Q: What does HSE give for Li5ZnSnSb in R3m?
A: The computed lowest direct bandgap is 1.25 eV.

Task: estimate the r²SCAN result for NaEuTiO4 in P4/nmm.
Answer: maximum local magnetic moment 5.95 Bohr magnetons and Js 0.79 T

Q: What does r²SCAN give for RbCrO3F in Cc?
A: The O2 release energy is 0.20 eV per molecule and the mass loss as O2 in the first decomposition step is 2.3 %.

Task: estimate the GGA-PBE result for CaTe2 in Pnnm.
Answer: net magnetic moment μ 0.0 Bohr magnetons per atom

Q: What does r²SCAN give for AuBe2 in I4/mmm?
A: The formation energy is 0.0 eV/atom.

Q: What does r2SCAN fit to orders give for Cs4CaCr3I12 in Im-3 (transition: Curie)?
A: The θCW (fit to energies of magnetic configurations) is 544 K, the magnon bandwidth from energy mapping is 141 meV and the spin stiffness D (fit to magnetic orderings) is 406 meV Å².

Q: What does HSE give for HfNbI5 in P-1?
A: The computed lowest direct bandgap is 1.79 eV.

Task: estimate the r2SCAN+U result for CsNiAsO4 in R-3.
Answer: density 4.75 g/cm³ and decomposition energy (negative if stable) -31 meV atom⁻¹

Task: estimate the PBE0 result for lanthanum carbonate fluoride in P-62m.
Answer: atomic volume 12 A^3/atom

Task: estimate the r²SCAN result for PTeO4F in Cc.
Answer: ε_elec from r2SCAN 2.97

Task: estimate the r2SCAN+rVV10 result for K3Ta3O6(BO3)2 in P-62m.
Answer: formation energy -2.9 eV/atom

Q: What does r2SCAN+rVV10 give for CsRb2Bi in Fm-3m?
A: The net magnetic moment μ is 0.0 Bohr magnetons per atom.